* InSbSeTe2, two-dimensional crystal, biaxial strain ε∥ = +1%: DFT-PBE calculated minimum vertical band gap 0.700 eV
* PbSnH4 (P4/nmm, no. 129): rVV10 volume per atom 14.1 Å^3/atom
* Zr3HfO8 (Pmm2), +0.75% uniaxial strain along [100]: DFT-PBEsol length of lattice vector a 3.605 angstrom, b-axis lattice constant 7.124 angstrom, lattice parameter c 5.162 angstrom, D_calc 7.266 g/cm3, mean nearest-neighbor separation 2.070 angstrom, shortest Hf–X distance (X in the first shell) 2.059 angstrom
* cesium manganese triiodide (P63/mmc, no. 194): PET-OMat-S (machine-learned potential) E_form -1.05 eV atom⁻¹
* TiMn2 (P63/mmc), -2.25% biaxial strain in the (0001) plane: DFT-r2SCAN εzz (z normal to the (0001) plane) 2.388 %
* CaPt2Al9 (P6/mmm, no. 191), ε_biax = +2% in the (0001) plane: RPBE D(E) averaged from about 0.4 eV below to about 0.4 eV above EF 0.373 states/eV per atom, strain energy Es 9.301 meV atom⁻¹, average in-plane stress (tensile positive) 3.569 GPa
* NaCuSe (P4/nmm): PBE+D3(BJ)+U (remark: without LO-TO splitting) top zone-centre optical mode 197 1/cm
* W5Co (Cmmm, no. 65), under 7.5 GPa pressure: DFT-PBEsol largest W–ligand distance in the first coordination shell 3.146 angstrom, dilatation ΔV/V -2.356 %
* ScB2N3 (Cmcm, no. 63): rev-vdW-DF2 calculated electronic band gap 1.74 eV
* alpha-tungstia (P4/ncc, no. 130): PBE0@PBE calculated electronic band gap 3.37 eV [observed: WO3 (monoclinic): band gap = 2.6 eV (approximate value)]
* Ni4AlAs3 (P-3m1, no. 164), P-3m1 ordering, 12% unlike pairs: DFT-PBE D(E) averaged from about 0.4 eV below to about 0.4 eV above EF 0.521 states/eV per atom
* NbRhS4, two-dimensional crystal: DFT-HSE06 electron affinity (EA) 5.46 eV
* W3MoSe8 (Pmm2, no. 25), [010] axis strained uniaxially by +2.4%: PBE+D3(BJ) hole eff. mass (directional harmonic avg.) 0.967 m₀, strain energy Es 2.016 meV atom⁻¹, σ_uniaxial (tensile > 0) 1.263 GPa
* YAgTe2 (P-421m, no. 113): DFT-PBE E_form -0.93 eV atom⁻¹
* Sn2SSe (Pmn21, no. 31): DFT-PBE calculated electronic band gap 0.58 eV
* CoPd (C2/m, no. 12), ε_biax = +1% in the (100) plane: vdW-DF-cx D(E) averaged from about 0.2 eV below to about 0.2 eV above EF 1.258 states/eV per atom, average band velocity magnitude at EF 2.541 10⁵ m/s, spin polarisation in the vicinity of the Fermi level -79.37 %, largest on-site spin moment 1.889 Bohr magnetons [observed: unstrained CoPd (phase not stated): ordered moment = 1.97 μB (for Co, neutron diffraction)]
* Ba2CaOsO6 (Fm-3m, no. 225): DFT (LDA) magnetic moment 0.03 μB per atom
* 1T-hafnium(IV) selenide (P-3m1, no. 164): r2SCAN+rVV10 lowest zone-centre optic mode frequency (negative when imaginary) 105.7 1/cm
* In2Al2P3Sb (Cmm2, no. 35): DFT-PBE effective mass of electrons 0.11 m₀
* InAl3AsBi3 (Cm, no. 8): DFT-r2SCAN length of lattice vector a 14.69 angstrom, b-axis lattice constant 4.439 angstrom, lattice parameter c 7.710 angstrom, D_calc 6.020 g/cm3, mean nearest-neighbor separation 2.642 angstrom, conventional unit-cell parameter β 100.0 degrees
* Sc3AlO6 (R3, no. 146): SevenNet-0 (machine-learned potential) Hill shear modulus 84.65 GPa, aggregate Young's modulus Y (VRH) 219.7 GPa, elastic modulus C11 316.3 GPa, elastic modulus C12 148.9 GPa, elastic modulus C13 115.8 GPa, elastic modulus C33 255.3 GPa
* RhSi (P21/c), -1% biaxial strain in the (100) plane: DFT-PBE calculated electronic band gap 0.00 eV
* BaB2ZrO6 (R-3, no. 148), under biaxial strain of -3% in the (0001) plane, other dimensions fixed: DFT-PBEsol (remark: doubtful) hole eff. mass (directional harmonic avg.) 7.951 m₀, strain energy Es 25.25 meV atom⁻¹
* Hf3NbO8 (Pmm2, no. 25): DFT-PBEsol E_form -3.22 eV atom⁻¹